First-principles data

crystal, space group, theory, E_f [eV/atom]
CdTi2, I4/mmm, DFT (PBE), -0.08
Ag3BO3, R32, r2SCAN+rVV10, -0.98
CaMgPd6, P4/mmm, DFT (r2SCAN), -0.49
Ba4Pd11Cd2, C2/m, DFT (r2SCAN), -0.48
AlCrGe, Fdd2, DFT (r2SCAN), -0.05
PbRh6Si4, P-6m2, DFT (PBE), -0.67
AlBaGeH, P3m1, DFT (r2SCAN), -0.64
PdLi2H6, Fm-3m, r2SCAN+rVV10, -0.23
AuNa2KO2, Pnnm, DFT (r2SCAN), -1.21
InBS3, Cc, DFT (r2SCAN), -0.55
Hg2CdZnS4, Pmm2, r2SCAN+rVV10, -0.52
Pr4Mg4H, P4/mmm, DFT (r2SCAN), -0.19
MgGeTe2, P-3m1, r2SCAN+rVV10, -0.47
TiEuN2, Pmmn, DFT (r2SCAN), -1.66
LuAgTe2, R-3m, r2SCAN+rVV10, -0.94
Cd4Ti2N, P-3m1, DFT (r2SCAN), -0.65
Os2TaEr, P4/mmm, DFT (PBEsol), -0.32
Ga2IrNi2, Immm, DFT-LDA, -0.37
ErLuCl6, R-3, r2SCAN+rVV10, -2.64
Al2V2Re2O15, R-3, DFT (r2SCAN), -2.36
Cd2HgZr, Cmcm, DFT (PBE), -0.11
TcMoP, P-62m, DFT (r2SCAN), -0.41
AuPtTi, P4/nmm, DFT (r2SCAN), -0.78
CuPt-ordered GaAs0.5P0.5, R3m, optB86b-vdW, -0.36
TlLiRb2Cl6, Fm-3m, r2SCAN+rVV10, -1.77
Sn2ScAgS6, R3, DFT (r2SCAN), -0.83
LaIrAs, I41md, DFT (r2SCAN), -1.17
GaCuSiSe4, I-4, r2SCAN+rVV10, -0.54
Pt2Sr, P6/mmm, DFT (PBE), -0.76
ScMgNaBr6, Fdd2, r2SCAN+rVV10, -1.82
MnCoSr2O6, Fm-3m, r2SCAN+U, -2.19
Ca3SbN, Pm-3m, r2SCAN+rVV10, -1.33